Al<sub>4</sub>Cu<sub>4</sub>S<sub>4</sub>Se<sub>3</sub>Te (space group Pm, no. 6) was studied in hybrid DFT (HSE06), where its energy of mixing ΔE<sub>mix</sub> (reference states: CuAlSTe and CuAlSSe, both in space group Ama2) equals 13.70 meV per atom.